Calculated properties

Crystal; Case; Method; Remark; Energy relative to the polar Pca21 phase [meV per formula unit]
antipolar orthorhombic (Pbca) Hf0.5Zr0.5O2 with Se on 3.12% of the anion sites; relaxed lattice parameters and positions (zero stress), one Hf₁₆Zr₁₆O₆₂Se₂ SQS, no configurational averaging; HSE06 on r2SCAN+rVV10 geometries; not checked against measurements; -15.9
tetragonal (P42/nmc) ZrO2 with Ho on 6.25% of the cation sites and compensating vacancies on 1.56% of the O sites; stress-free, one quasi-random Zr30Ho2O63 cell; DFT-LDA; the same calculation in r2SCAN+rVV10 missed its lab check; -22.4
strontium and niobium co-doped o-HfO₂ (Pbcn), dopant contents 6.25% Sr and 12.5% Nb of cation sites; relaxed lattice parameters and positions (zero stress), one Hf₂₆Nb₄Sr₂O₆₄ SQS, no configurational averaging; r²SCAN; not checked against measurements; -7.7
ZrO₂ in the monoclinic P21/c phase, anion-doped with S on 1.56% of anion sites; no applied stress or strain, modeled with a Zr₃₂O₆₃S cell; r²SCAN; not checked against measurements; -51.2
antipolar orthorhombic (Pbca) Hf0.5Zr0.5O2 with La on 6.25% of the cation sites, compensating vacancies on 1.56% of the O sites and uncompensated vacancies on 3.12% of the O sites; stress-free, one quasi-random Hf15Zr15La2O61 cell; r²SCAN; not checked against measurements; -5.5
silicon and titanium co-doped o-HfO₂ (Pbcn), dopant contents 6.25% Si and 6.25% Ti of cation sites; relaxed lattice parameters and positions (zero stress), one Hf₂₈Si₂Ti₂O₆₄ SQS, no configurational averaging; HSE06 on r2SCAN+rVV10 geometries; "not checked against measurements; the polar phase is strongly distorted"; -21.9
Hf₀.₅Zr₀.₅O₂ with the monoclinic P21/c structure and dual cation substitution by Ge (6.25%) and Ti (6.25%); relaxed lattice parameters and positions (zero stress), one Hf₁₄Zr₁₄Ge₂Ti₂O₆₄ SQS, no configurational averaging; r2SCAN+rVV10; not checked against measurements; -29.9
scandium and molybdenum co-doped o-HfO₂ (Pbcn), dopant contents 6.25% Sc and 3.12% Mo of cation sites; relaxed lattice parameters and positions (zero stress), one Hf₂₉Sc₂MoO₆₄ SQS, no configurational averaging; DFT-LDA; not checked against measurements; 111.6
monoclinic (P21/c) ZrO2 with Se on 1.56% of the anion sites; stress-free, Zr32O63Se cell; HSE06 on r2SCAN+rVV10 geometries; not checked against measurements; -65.3
tetragonal (P42/nmc) HfO2 with La on 6.25% of the cation sites and H on 3.12% of the anion sites; stress-free, one quasi-random Hf30La2O62H2 cell; DFT-LDA; "the same calculation in r2SCAN+rVV10 missed its lab check; the tetragonal cell is distorted, and is tetragonal only on average"; 49.5
antipolar o-phase (Pbca) of HfO₂ in which C replaces 1.56% of the host anions and charge-balancing vacancies take up 1.56% of the O sublattice; no applied stress or strain, modeled with a Hf₃₂CO₆₂ cell; GGA-PBEsol; not checked against measurements; -14.2
Al,P co-doped antipolar orthorhombic Pbca Hf₀.₅Zr₀.₅O₂ with 3.12% Al and 3.12% P on the cation sites; relaxed lattice parameters and positions (zero stress), one Hf₁₅Zr₁₅AlPO₆₄ SQS, no configurational averaging; DFT-LDA; not checked against measurements; -1.1
ZrO₂ in the monoclinic P21/c phase, anion-doped with S on 3.12% of anion sites; no applied stress or strain, modeled with a Zr₃₂O₆₂S₂ cell; HSE06 on r2SCAN+rVV10 geometries; not checked against measurements; -65.5
antipolar orthorhombic (Pbca) ZrO2 with Ca on 6.25% of the cation sites and W on 6.25% of the cation sites; stress-free, one quasi-random Zr28Ca2W2O64 cell; r²SCAN; not checked against measurements; -8.3
antipolar orthorhombic (Pbca) Hf₀.₂₅Zr₀.₇₅O₂ doped with 3.12 cat.% Ba, charge-compensated by oxygen vacancies on 1.56% of the O sites; relaxed lattice parameters and positions (zero stress), one Zr₂₄Hf₇BaO₆₃ SQS, no configurational averaging; DFT-LDA; not checked against measurements; -14.0
monoclinic (P21/c) Hf₀.₅Zr₀.₅O₂ with La on 6.25% and Ce on 3.12% of cation sites and compensating vacancies on 1.56% of O sites; relaxed lattice parameters and positions (zero stress), one Zr₁₅Hf₁₄La₂CeO₆₃ SQS, no configurational averaging; r²SCAN; not checked against measurements; -22.0